Within rev-vdW-DF2, a neutral Sc vacancy in rock-salt ScN [Fm-3m] (32-atom cell) (remark: doubtful: a missing or small moment may come from starting with too little spin, or none) is found to have an average DOS within approximately ±0.4 eV of the Fermi level of 0.266 states/eV per atom.
Within r²SCAN, Ga substituting for Si (site 3 of 3) in Ti13Si3 [Pmm2] (1 in 6) is found to have an average DOS within approximately ±0.4 eV of the Fermi level of 0.950 states/eV per atom.
Within BLYP, Co substituting for Ni (14-fold site) in Ni2Ge [P63/mmc] (1 in 24) is found to have an average DOS within approximately ±0.4 eV of the Fermi level of 0.573 states/eV per atom.
Within r²SCAN, Ga substituting for Fe in L12 Fe3Pt [Pm-3m] (1 in 24) (remark: doubtful: the cells may differ in a second way, such as a distortion that only some of them made, so their differences needn't come from the stated change) is found to have an average DOS within approximately ±0.4 eV of the Fermi level of 0.699 states/eV per atom, a spin polarisation in the vicinity of the Fermi level of -69.25 %, a net μ_spin per cell of 70.94 μB and a maximum atom-resolved spin moment of 3.189 μB.
A neutral Ir vacancy defect in orthorhombic Ga2Hf5Ir [Fmmm, No. 69] (32-atom supercell) was studied in MS-B86bl, where its average DOS within approximately ±0.4 eV of the Fermi level equals 0.933 states/eV per atom.
Within PBEsol, a neutral Ni vacancy defect (7-fold site) in hexagonal Ge2Ni3Zr [P63/mmc, No. 194] (36-atom supercell) is found to have an average DOS within approximately ±0.4 eV of the Fermi level of 0.641 states/eV per atom.
Within r2SCAN+SOC, Co substituting for Pt in CaPtGa6 [P4/mmm] (1 in 4) is found to have an average DOS within approximately ±0.4 eV of the Fermi level of 0.285 states/eV per atom.
A neutral Sn vacancy defect (site 7 of 7) in trigonal ordered Sn0.4375Ge0.375Si0.1875 [P3m1, No. 156] (48-atom supercell) was studied in PBEsol, where its average DOS within approximately ±0.4 eV of the Fermi level equals 0.200 states/eV per atom.
Al replacing Zn in orthorhombic LaPt4Zn [Cmmm, No. 65] (on 1 of 6 sublattice sites) was studied in PBEsol, where its average DOS within approximately ±0.4 eV of the Fermi level equals 0.411 states/eV per atom.
Within r²SCAN, cubic Laves phase Cr2Ti is found to have an average DOS within approximately ±0.4 eV of the Fermi level of 0.583 states/eV per atom.
Within LDA, C15 TaV2 is found to have an average DOS within approximately ±0.4 eV of the Fermi level of 1.337 states/eV per atom.
Ca2Pt3ZnSi4 [C222] was studied in MS0, where its average DOS within approximately ±0.4 eV of the Fermi level equals 0.379 states/eV per atom.
Sn replacing Fe (4-fold site) in tetragonal Fe3O4 [I41/amd, No. 141] (on 1 of 12 sublattice sites) was studied in r²SCAN, where its average DOS within approximately ±0.4 eV of the Fermi level equals 0.467 states/eV per atom, its spin polarisation in the vicinity of the Fermi level equals -99.96 %, its net μ_spin per cell equals 50 μB and its maximum atom-resolved spin moment equals 3.898 μB.
tetragonal Al3CuLa2Zn4 [P-4m2, No. 115] was studied in optB88-vdW, where its average DOS within approximately ±0.4 eV of the Fermi level equals 0.483 states/eV per atom.
Sn replacing As in rhombohedral AsCuGeTe [R3m, No. 160] (on 1 of 7 sublattice sites) was studied in r²SCAN, where its average DOS within approximately ±0.4 eV of the Fermi level equals 0.253 states/eV per atom.
tetragonal In5Nb2 [P4/mbm, No. 127] was studied in LDA, where its average DOS within approximately ±0.4 eV of the Fermi level equals 0.457 states/eV per atom.
W replacing Mn in cubic CoMnRuV [F-43m, No. 216] (on 1 of 8 sublattice sites) was studied in PBEsol, where its average DOS within approximately ±0.4 eV of the Fermi level equals 0.956 states/eV per atom, its spin polarisation in the vicinity of the Fermi level equals 17.39 %, its net μ_spin per cell equals 34.7 μB and its maximum atom-resolved spin moment equals 3.112 μB.
Lu replacing Y in orthorhombic MgP3Rh4Y2 [C222, No. 21] (on 1 of 6 sublattice sites) was studied in HSE06, where its average DOS within approximately ±0.4 eV of the Fermi level equals 0.290 states/eV per atom.
rhombohedral C5Ti8 [R-3m, No. 166] was studied in MS1 (remark: doubtful: the average over energy may be far from the value at the Fermi level itself, and can even change the other way), where its average DOS within approximately ±0.4 eV of the Fermi level equals 0.460 states/eV per atom.
F substituting for C (next to 6 W) in Ti2W3C2N3 [P3m1] (1 in 8) was studied in r²SCAN, where its average DOS within approximately ±0.4 eV of the Fermi level equals 0.374 states/eV per atom, its spin polarisation in the vicinity of the Fermi level equals -6.27 %, its net μ_spin per cell equals 5.516 μB and its maximum atom-resolved spin moment equals 0.493 μB.
Within HISS, Cl substituting for P in Y6SbP2Se3 [P-1] (1 in 6) is found to have an average DOS within approximately ±0.4 eV of the Fermi level of 0.287 states/eV per atom.
Nb substituting for Hf in YHfIr2 [P4/mmm] (1 in 8) was studied in GAM, where its average DOS within approximately ±0.4 eV of the Fermi level equals 0.696 states/eV per atom.
Within optB88-vdW, Zn replacing Pt in rhombohedral Hf2PtV3 [R-3m, No. 166] (on 1 of 4 sublattice sites) is found to have an average DOS within approximately ±0.4 eV of the Fermi level of 1.004 states/eV per atom.
Within r²SCAN, tetragonal Au6Pd [P4/mmm, No. 123] is found to have an average DOS within approximately ±0.4 eV of the Fermi level of 0.275 states/eV per atom.
Y4FeZn3 [P4/mmm] was studied in HSE06 (remark: doubtful: the cell isn't fully relaxed), where its average DOS within approximately ±0.4 eV of the Fermi level equals 0.643 states/eV per atom, its spin polarisation in the vicinity of the Fermi level equals -6.97 % and its maximum atom-resolved spin moment equals 2.846 μB.
Within HSE06, Sn replacing In (site 1 of 4) in tetragonal ordered MgIn4.5Ga0.5 [P4/mmm, No. 123] (Sn doping level: 11.1%) is found to have an average DOS within approximately ±0.4 eV of the Fermi level of 0.449 states/eV per atom.
Cd substituting for Ga in Sc4Ru2GaSn [R-3m] (1 in 4) was studied in optB86b-vdW, where its average DOS within approximately ±0.4 eV of the Fermi level equals 0.536 states/eV per atom.
Within r²SCAN, neutral antisite Zn on the Ti sublattice (site 2 of 2) in orthorhombic In2PdPt2Ti3Zn [Amm2, No. 38] (27-atom supercell) is found to have an average DOS within approximately ±0.4 eV of the Fermi level of 0.668 states/eV per atom.
Within PBEsol, trigonal As2Ti6Zn [P31m, No. 157] is found to have an average DOS within approximately ±0.4 eV of the Fermi level of 0.780 states/eV per atom.
Within r2SCAN+rVV10, Rh substituting for Pt in Pt3In2 [P63/mmc] (1 in 24) is found to have an average DOS within approximately ±0.4 eV of the Fermi level of 0.267 states/eV per atom.
Within r²SCAN, tetragonal FeMnNi6 [P4/mmm, No. 123] is found to have an average DOS within approximately ±0.4 eV of the Fermi level of 0.532 states/eV per atom, a spin polarisation in the vicinity of the Fermi level of -40.62 %, a Hill shear modulus of 107.2 GPa, a Hill-averaged Young's modulus of 273.1 GPa, a single-crystal elastic constant C11 of 288.4 GPa and a single-crystal elastic constant C12 of 159.3 GPa.
orthorhombic Ag2InSn3Zr2 [Fmmm, No. 69] was studied in LDA, where its average DOS within approximately ±0.4 eV of the Fermi level equals 0.474 states/eV per atom.